Calculated properties

Formula & Space group & System & Theory & net magnetization [μB/atom] & measured \\
\hline
cubic AlCo2Fe & Fm-3m, #225 & uniaxial strain ε = -1.5% along [111] & DFT-LDA & 1.21 & unstrained AlCo2Fe (Fm-3m): saturation moment per atom = 1.38 μB (at 4.2 or 5 K) \\